First-principles data

Ni2AuCd in P4/mmm, -1% uniaxial strain along [100] by HSE06 => density of states within about 0.2 eV of the Fermi energy 0.384 states/eV per atom, ⟨vF⟩ 6.368 10⁵ m/s, elastic strain energy 0.328 meV per atom, uniaxial stress (+ tensile, − compressive) -0.852 GPa
GeSe2 in R-3m by rVV10 => density of states within about 0.2 eV of the Fermi energy 0.571 states/eV per atom, ⟨vF⟩ 4.167 10⁵ m/s
ScAgZn2 in Fm-3m by HSE06 => density of states within about 0.2 eV of the Fermi energy 0.314 states/eV per atom, ⟨vF⟩ 7.097 10⁵ m/s
MgHfRuRh in F-43m by AM05 => density of states within about 0.2 eV of the Fermi energy 0.564 states/eV per atom, ⟨vF⟩ 5.427 10⁵ m/s
ScTiCu4GaAl in P4/mmm by HISS => density of states within about 0.2 eV of the Fermi energy 0.209 states/eV per atom
WRu5Si4 in P4/mmm by PBEsol+SOC (remark: doubtful) => density of states within about 0.2 eV of the Fermi energy 0.255 states/eV per atom
Ta2WNb2C5 in P3m1 by optB88-vdW => density of states within about 0.2 eV of the Fermi energy 0.668 states/eV per atom
HfPdAgSn in F-43m by HISS => density of states within about 0.2 eV of the Fermi energy 0.280 states/eV per atom, ⟨vF⟩ 8.620 10⁵ m/s, Voigt–Reuss–Hill shear modulus 24.95 GPa, Young's modulus E in the Hill approximation 70.68 GPa, elastic stiffness coefficient c11 145.5 GPa, elastic stiffness coefficient c12 139.6 GPa
Bi2Te3-type In2Te3, uniaxial strain ∥ [11-20]: +4.5% by optB88-vdW (remark: doubtful: the result may owe much to the strain of another method's geometry) => density of states within about 0.2 eV of the Fermi energy 0.311 states/eV per atom
A15 V3Al, uniaxial strain ∥ [110]: +1.5% by r²SCAN => density of states within about 0.2 eV of the Fermi energy 1.465 states/eV per atom, maximum spin magnetic moment on a single atom 0.000 Bohr magnetons, elastic strain energy 5.957 meV per atom, uniaxial stress (+ tensile, − compressive) 0.368 GPa
Mo2N in R-3m by WC => density of states within about 0.2 eV of the Fermi energy 0.573 states/eV per atom, ⟨vF⟩ 4.023 10⁵ m/s
SrLaAg2Ga2 in P-3m1, uniaxial ε_[11-20] = +2.4%, ε⊥ = 0 by r²SCAN => density of states within about 0.2 eV of the Fermi energy 0.866 states/eV per atom
ordered CdS0.2Se0.8 in I4/mmm by LDA => density of states within about 0.2 eV of the Fermi energy 0.317 states/eV per atom
SrAs3 in C2/m, same cell size and shape as BaAs3 by WC => density of states within about 0.2 eV of the Fermi energy 0.120 states/eV per atom
Hf4CO3 in P4/mmm, on the lattice of Hf4CN3 by LAK => density of states within about 0.2 eV of the Fermi energy 0.393 states/eV per atom
LaLiBi2 in P4/nmm, same cell size and shape as LaPdBi2 by HSE06 => density of states within about 0.2 eV of the Fermi energy 0.237 states/eV per atom